Computed values

Within LDA, antifluorite Rb2Se (space group Fm-3m, no. 225) (remark: doubtful) is found to have a hole effective mass (harmonic mean over directions) of 2.274 m0. Within GLLB-SC, MgZn2S3 (space group I-4m2, no. 119) is found to have a hole effective mass (harmonic mean over directions) of 0.538 m0. Within PBEsol, ferroelectric LiNbO3 (space group R3c) (at 8 GPa) (remark: doubtful) is found to have a hole effective mass (harmonic mean over directions) of 1.660 m0. Ag2SiO3 (space group Cmcm, no. 63) was studied in PBEsol, where its hole effective mass (harmonic mean over directions) equals 1.117 m0, its VRH shear modulus G equals 22.85 GPa, its Hill Young's modulus EH equals 62.04 GPa, its Poisson's ratio (Voigt–Reuss–Hill average) equals 0.357 and its speed of sound (longitudinal, polycrystalline) equals 4.258 km/s. NaI (space group Fm-3m, no. 225) (at 1.5 GPa) was studied in LDA, where its hole effective mass (harmonic mean over directions) equals 0.658 m0. Within PBEsol+D3, wurtzite AlN (space group P6_3mc, no. 186) (+1% biaxial strain in the (0001) plane) is found to have a hole effective mass (harmonic mean over directions) of 0.633 m0. Within AM05, ZrSnS4 (space group I-4) (remark: doubtful) is found to have a hole effective mass (harmonic mean over directions) of 1.252 m0. Within PBEsol, InAl2N3 (space group I-4m2, no. 119) (-3% biaxial strain in the (001) plane) (remark: doubtful) is found to have a hole effective mass (harmonic mean over directions) of 0.505 m0. Within GLLB-SC, delafossite AgInO2 (space group R-3m, no. 166) (remark: doubtful) is found to have a hole effective mass (harmonic mean over directions) of 1.499 m0. Within GFN1-xTB (tight binding), BN (space group F-43m) (+3% biaxial strain in the (110) plane, other dimensions held) is found to have a hole effective mass (harmonic mean over directions) of 0.789 m0, an energy relative to the unstrained structure of 32.15 meV atom⁻¹ and a mean in-plane stress σ∥ (positive = tensile) of 27.31 GPa. Within PBEsol, zinc-blende ZnSe (space group F-43m) (+2.25% biaxial strain in the (001) plane) is found to have a hole effective mass (harmonic mean over directions) of 0.203 m0, a VRH shear modulus G of 28.39 GPa, a Hill Young's modulus EH of 73.69 GPa, an energy relative to the unstrained structure of 4.681 meV atom⁻¹ and a Poisson's ratio (Voigt–Reuss–Hill average) of 0.298. Experiment gives unstrained ZnSe (F-43m) a hole mass of 0.6 m_e (density-of-states), a shear modulus of 29 GPa (polycrystal, 298 K), a Young's modulus of 67 GPa (polycrystal, standard CVD) and a Poisson's ratio of 0.28 (polycrystal, CVD). Within WC, B2AsSb (space group R3m) is found to have a hole effective mass (harmonic mean over directions) of 0.223 m0. Within PBE+D3(BJ), perovskite CsCaF3 (remark: doubtful) is found to have a hole effective mass (harmonic mean over directions) of 3.652 m0. In2AlPAs2 (space group I-4m2, no. 119) was studied in LDA, where its hole effective mass (harmonic mean over directions) equals 0.108 m0. Within LDA, Li2O (space group Fm-3m) (+2% biaxial strain in the (001) plane) is found to have a hole effective mass (harmonic mean over directions) of 1.300 m0, an energy relative to the unstrained structure of 4.020 meV atom⁻¹ and a mean in-plane stress σ∥ (positive = tensile) of 4.654 GPa. Within r2SCAN, GaAl2PAs2 (space group Cm, no. 8) is found to have a hole effective mass (harmonic mean over directions) of 0.255 m0.